Simulation summary

A Ga atom (bonded to 1 H at 1.77 Å, 3 N at 1.98 to 2.09 Å and 1 O at 2.04 Å; bonded to the added H; 0.7 Å into the GaN from the interface at the Ga face (0001) of GaN) at interstitial H (charge -1; 0.1 Å into the amorphous Al2O3 from the interface at the Ga face (0001) of GaN) in a stack of Al2O3 on GaN(0001) was studied in DFT-HSE06 (remark: one small model of the interface; the glass has partly ordered), where its gallium partial atomic charge (IAO scheme, ground state) equals 0.86 e.
Within RPBE//r2SCAN+rVV10, the reaction PH3(g) → PH2* + H* (dissociative adsorption; PH2 goes to the In atom and H to the As atom) at two bonded surface atoms (bare In and bare As) on clean (110)-oriented GaAs surface (in-plane supercell area 1.35 nm²) (remark: r2SCAN+rVV10 missed its lab check on barriers; the adsorbed state is at another site) is found to have an activation barrier relative to the adsorbed state of 1.43 eV.
The band of the Si-N stretch of NH2 bonded to Si (mixed with the motion of the slab's own bonds; 6 modes per cell) at the reacting site before the step N-MoF5* + NH3 → N-MoF4(NH2)* + HF (earlier: MoF6 binds at N-H and loses F as HF; one surface proton had also moved) on β-Si3N4(0001) surface terminated with 6.0 NH2 and 6.0 NH per nm² (1.5 nm² per periodic cell) was studied in rev-vdW-DF2 (remark: not checked against measurements; less sure, as it couples to atoms that were held), where its out-of-plane IR intensity per cell equals 69 km/mol.
heavily sulfur-doped AlP (F-43m, 1.5×10²¹ dopant atoms/cm³ on 6.25% of the phosphorus sites) (neutral dopants on a regular lattice, r2SCAN cell of the dopant-free crystal, SOC off) was studied in LAK on r2SCAN geometries (remark: the same calculation in HSE06 missed its lab check), where its electron optical mass (pristine host, rigid-band model, same carrier concentration) equals 0.484 m_0 and its bare plasma energy for the same number of electrons in the rigid bands of the undoped host equals 2.08 eV.
A Ti atom (bonded to 4 O, and to 2 Mo of the surface) of intact adsorbed Ti(OMe)4 on bare Mo(110) (coverage 0.89 per nm²) was studied in r2SCAN+rVV10, where its smallest bond length d(Ti–O) equals 1.95 Å, its max. Ti-O bond distance equals 2.00 Å, its distance from adsorbate Ti to the bonded surface Mo atom equals 2.64 Å and its vertical position with respect to the top non-H surface atom prior to adsorption equals 2.1 Å.
Within r2SCAN+rVV10, the etch step *HfF4 + *O + HF(g) + HF(g) → *HfF4-F + *O-H + HF(g) (HF splitting its H-F bond over HfF4 and O, with a second HF as the proton's relay) on F-covered monoclinic HfO2(-111), 18.3 F atoms/nm² (Hf site, CN = 7, starting bonds (Å): O 1.96/1.98/2.22, F 2.01/2.05/2.14/2.34, cell 1.31 nm²) (remark: not checked against measurements; the product is barely a minimum; the surface is metastable, as it has a lower form) is found to have a reverse barrier from the adsorbed products of 0.01 eV.
Within r2SCAN+rVV10, the band of the antisymmetric deformation of CH3 bonded to Si (6 modes per cell) at the reacting site before the step O-SiMe3* + [AlMe2(OiPr)]2 → O-Al2Me3(OiPr)2* + SiMe4 (earlier: SiMe3(NMe2) binds at O-H and loses NMe2 as HNMe2) on α-cristobalite SiO2(101) with 4.9 single silanols per nm² (1.6 nm² cell) (remark: such values missed their lab check in r2SCAN+rVV10) is found to have an intensity-weighted mean harmonic frequency of 1455 cm^-1 and an ω_harm (D in place of H) of 1049 cm^-1.
the exchange reaction Co(CH2CHCH2)(CO)3(g) + BCl3(g) → CoCl(CO)3(g) + BCl2CH2CHCH2(g) was studied in transition-state theory with Eckart tunneling on ωB97M-V//ωB97X-D3(BJ) (ωB97X-V for some structures) (remark: not checked against measurements; part of the path wasn't followed, so the barrier may be higher; needs a change of spin, so may be far slower), where its log10 of the singlet-channel reaction efficiency k/k_coll at 100 °C in the high-pressure limit equals -15.3, its log10 of the singlet-channel reaction efficiency k/k_coll at 200 °C in the high-pressure limit equals -13.3, its log10 of the singlet-channel reaction efficiency k/k_coll at 300 °C in the high-pressure limit equals -12.0 and its log10 of the singlet-channel reaction efficiency k/k_coll at 400 °C in the high-pressure limit equals -11.1.
The ligand transfer F* + TiCl4 → Cl* + TiFCl3, which hands Cl to a top Cd atom (originally bonded to 7 F) on (111) CdF2 (1.50 nm² slab cell) was studied in r2SCAN+rVV10, where its chlorine-cadmium distance in the transition-state geometry, for the bond that forms equals 2.80 Å, its titanium-fluorine distance in the transition-state geometry, for the bond that forms equals 1.83 Å, its r(Ti-Cl) at the TS, bond broken equals 2.62 Å, its F–Cd separation at the saddle point (shortest of 3 bonds broken in the reaction) equals 2.33 Å, its F–Cd separation at the saddle point (longest of 3 bonds broken in the reaction) equals 4.51 Å and its lower bound on the magnitude of the transition-state imaginary frequency equals 98 cm^-1.
Within DFT-r2SCAN, an O atom (bonded to 3 Ga and 1 Zn; 3.91 Å from the defect) at an O vacancy (charge +2; the missing O was bonded to 1 In and 3 Ga; nearest metals Ga at 2.1 Å, Ga at 2.2 Å, Ga at 2.3 Å, In at 2.5 Å and Ga at 3.1 Å) in amorphous In-Ga-Zn-O (In:Ga:Zn = 1:4:1) (remark: such values missed their lab check; a learned potential made the glass; includes a lasting rearrangement of the glass) is found to have a ¹⁷O QCC (C_Q) of 2.17 MHz and an electric field gradient asymmetry parameter of 0.39.
Within DFT-PBEsol, Er-substituted Pbca Hf0.5Zr0.5O2 (antipolar orthorhombic), Er/(all cations) = 6.25%, compensating O vacancy site fraction = 1.56% (epitaxial constraint: polar phase (001), biaxial strain 0%, orientation of lowest energy for this phase, 1 SQS, Hf15Zr15Er2O63) (remark: not checked against measurements) is found to have a shortest pseudocubic lattice parameter of 5.049 Å, a median of the three pseudocubic lattice parameters of 5.073 Å and a largest pseudocubic lattice parameter of 5.252 Å.
diffusion of the N self-interstitial along the (10-13) twin boundary in WC-type TaN was studied in RPBE (remark: not checked against measurements), where its segregation energy relative to the same defect in bulk TaN (negative = favourable) equals -4.09 eV.